Calculated properties

At the r²SCAN level, Cu₆Zn (R-3, no. 148) shows a bulk modulus B of 155 GPa.